formula & space group & case & functional & atomic volume [A^3/atom] \\
\hline
Hf$_4$O$_4$TeS$_3$ & Amm2, No. 38 & - & rev-vdW-DF2 & 16 \\
Ca2HgO3 & P-3m1 & - & MACE-MPA-0 (machine-learned potential) & 14 \\
Y$_3$Sc$_2$SiTe$_5$ & C2/m, No. 12 & -1.6% biaxial strain in the (010) plane & PET-OMat-S (machine-learned potential) & 29 \\
Fe$_2$Pt$_3$Pd$_2$ & C2/m, No. 12 & - & MACE-MPA-0 (machine-learned potential) & 15 \\
Rb$_4$Ni$_7$Sn$_2$ & R$\bar{3}$m, No. 166 & - & PBE & 25 \\
Zr$_3$ZnP & Cmcm, No. 63 & - & PBEsol & 19 \\
Rb$_3$SbBr$_6$ & Fm$\bar{3}$m, No. 225 & at 6 GPa & PBEsol & 33 \\
BeCu$_3$O$_4$ & P$\bar{4}$3m, No. 215 & - & HSE03+SOC & 10 \\
V$_3$Mn$_4$Ga & R$\bar{3}$m, No. 166 & - & MACE-MPA-0 (machine-learned potential) & 12 \\
BaSb$_3$ & P2$_1$/c, No. 14 & - & PBEsol & 35 \\
SrMoPO$_2$ & P4/mmm, No. 123 & at 12 GPa & MS-B86bl & 15 \\
Au$_2$CdGeS$_4$ & Amm2, No. 38 & - & BEEF-vdW & 24 \\
V$_2$SnO$_6$ & P$\bar{3}$1m, No. 162 & spins alternating (11-20) planes & PBEsol & 10 \\
KAg3ZrSe2S2 & Cmm2 & +2% biaxial strain in the (001) plane & PBEsol & 27 \\
Ti$_6$CSe$_2$ & C2/m, No. 12 & -2.4% biaxial strain in the (001) plane & PBEsol & 14 \\
Pd$_5$CoCu$_4$Bi$_2$ & Cm, No. 8 & - & r2SCAN & 15 \\